Calculated properties

According to PBEsol, the (010) Y2CrMoCSi2 surface (Cm) (d_slab = 5.6 Å) has an electronic density of states near the Fermi level (within about 0.2 eV) of 0.658 states/eV per atom, a spin polarization near E_F of -3.13 % and a maximum spin magnetic moment on a single atom of 0.761 μ_B.

At the r²SCAN level, the (101) surface of Ta5W4Mo (P4/mmm) (12.6 Å film) shows an electronic density of states near the Fermi level (within about 0.2 eV) of 0.687 states/eV per atom.

At the HSE06 level, Ta2RuPt (C2/m) shows an electronic density of states near the Fermi level (within about 0.2 eV) of 0.531 states/eV per atom.

At the r2SCAN+SOC level, a (11-20) slab of tantalum tungsten molybdenum phosphide (TaW2MoP4) (P-6m2) (d_slab = 6.5 Å) shows an electronic density of states near the Fermi level (within about 0.2 eV) of 0.747 states/eV per atom.

At the optPBE-vdW level, a (001) slab of NbMo2 intermetallic (I4/mmm) (d_slab = 19.1 Å) shows an electronic density of states near the Fermi level (within about 0.2 eV) of 1.058 states/eV per atom.

According to r²SCAN, a (110) slab of MgTiAuAg intermetallic (F-43m) (d_slab = 11.4 Å) has an electronic density of states near the Fermi level (within about 0.2 eV) of 0.634 states/eV per atom.

At the r²SCAN level, the (0001) surface of YbAl2Ge2 (P-3m1) (6.7 Å film) (remark: 4f levels left out) shows an electronic density of states near the Fermi level (within about 0.2 eV) of 2.898 states/eV per atom.

According to vdW-DF-C09, strontium silver aluminum silicide (SrAgAl2Si) (Imm2) has an electronic density of states near the Fermi level (within about 0.2 eV) of 0.221 states/eV per atom.

According to HISS, the (10-10) HP-LaPdSn surface (d_slab = 6.6 Å) (remark: doubtful) has an electronic density of states near the Fermi level (within about 0.2 eV) of 0.551 states/eV per atom.

At the optPBE-vdW level, Mg6Pt2Ag (P-3m1) shows an electronic density of states near the Fermi level (within about 0.2 eV) of 0.354 states/eV per atom.

According to HISS, MgTi4InN2 (P-6m2) has an electronic density of states near the Fermi level (within about 0.2 eV) of 0.400 states/eV per atom.

At the HSE06 level, the (110) surface of RuCuZn2 (Fm-3m) (6.2 Å film) (remark: doubtful: the average over energy may be far from the value at the Fermi level itself, and can even change the other way) shows an electronic density of states near the Fermi level (within about 0.2 eV) of 0.372 states/eV per atom.

At the r2SCAN+rVV10 level, nickel silicide (Ni3Si4) (R-3m) shows an electronic density of states near the Fermi level (within about 0.2 eV) of 0.299 states/eV per atom.

At the r²SCAN level, the (110) surface of Ta3W4Cr (P4/mmm) (4.5 Å film) shows an electronic density of states near the Fermi level (within about 0.2 eV) of 1.283 states/eV per atom.

At the r²SCAN level, a (110) slab of IrRhAl2 intermetallic (Fm-3m) (d_slab = 8.4 Å) shows an electronic density of states near the Fermi level (within about 0.2 eV) of 0.457 states/eV per atom.

At the r2SCAN+SOC level, Ta3W5 intermetallic (P4/mmm) shows an electronic density of states near the Fermi level (within about 0.2 eV) of 0.446 states/eV per atom.

At the vdW-DF2 level, the (110) surface of V5MoFe4 (P4/mmm) (4.1 Å film) (remark: doubtful) shows an electronic density of states near the Fermi level (within about 0.2 eV) of 1.261 states/eV per atom, a spin polarization near E_F of -11.76 % and a maximum spin magnetic moment on a single atom of 1.304 μ_B.

At the r²SCAN level, the (001) surface of Ti2VGe6 (C222) (6.7 Å film) shows an electronic density of states near the Fermi level (within about 0.2 eV) of 0.937 states/eV per atom.

According to HSE06, a film, in (10-10) orientation, of FePt2 intermetallic (thickness ≈ 13 Å) has an electronic density of states near the Fermi level (within about 0.2 eV) of 0.405 states/eV per atom, a spin polarization near E_F of -44.69 % and a maximum spin magnetic moment on a single atom of 3.667 μ_B.

At the HSE06 level, a (100) slab of iridium copper oxide (Ir2CuO6) (P4_2/mnm) (d_slab = 6.7 Å) shows an electronic density of states near the Fermi level (within about 0.2 eV) of 0.085 states/eV per atom.

According to r²SCAN, IrIn intermetallic (C2/m) has an electronic density of states near the Fermi level (within about 0.2 eV) of 0.565 states/eV per atom.

At the HSE06 level, a (100) slab of Nb5Pd2 intermetallic (I4/mmm) (d_slab = 4.9 Å) shows an electronic density of states near the Fermi level (within about 0.2 eV) of 0.592 states/eV per atom.

According to LDA (VWN), La3AuZn2 intermetallic (P4/mmm) has an electronic density of states near the Fermi level (within about 0.2 eV) of 1.002 states/eV per atom.

According to r2SCAN+SOC, a (110) slab of niobium vanadium carbide (Nb4VC5) (C2/m) (d_slab = 8.8 Å) has an electronic density of states near the Fermi level (within about 0.2 eV) of 0.407 states/eV per atom.

At the HSE06 level, a film, in (010) orientation, of Sc2ZrNiAu2Al3 (~12 Å slab cut parallel to {10-10} of the hexagonal parent structure, with Ag occupying the outermost Au sites) shows an electronic density of states near the Fermi level (within about 0.2 eV) of 0.537 states/eV per atom.

According to optB88-vdW, Ir5Rh4 (I4/mmm) has an electronic density of states near the Fermi level (within about 0.2 eV) of 0.995 states/eV per atom.

At the r2SCAN+rVV10 level, a (110) slab of Ti4MoCo3 intermetallic (P4/mmm) (d_slab = 10.7 Å) shows an electronic density of states near the Fermi level (within about 0.2 eV) of 0.760 states/eV per atom.

At the HISS level, a film, in (100) orientation, of calcium silver copper silicide (CaAgCuSi2) (about 8 Å thick, with zinc in place of the outermost silver) shows an electronic density of states near the Fermi level (within about 0.2 eV) of 0.284 states/eV per atom.

According to HISS, a (010) slab of NbW2Mo3 intermetallic (Cmmm) (d_slab = 19.0 Å) has an electronic density of states near the Fermi level (within about 0.2 eV) of 0.614 states/eV per atom.

At the HSE06 level, Mn2Fe3Pt2Ni3 (P4mm) (remark: not the ground state) shows an electronic density of states near the Fermi level (within about 0.2 eV) of 0.265 states/eV per atom, a spin polarization near E_F of -14.88 % and a maximum spin magnetic moment on a single atom of 4.297 μ_B.

According to r²SCAN, a (010) slab of NbW3Mo intermetallic (Fmm2) (d_slab = 4.5 Å) has an electronic density of states near the Fermi level (within about 0.2 eV) of 0.969 states/eV per atom.

At the EV93 level, a (11-20) slab of strontium lanthanum silver germanide (SrLaAg2Ge2) (P-3m1) (d_slab = 9.1 Å) shows an electronic density of states near the Fermi level (within about 0.2 eV) of 0.675 states/eV per atom.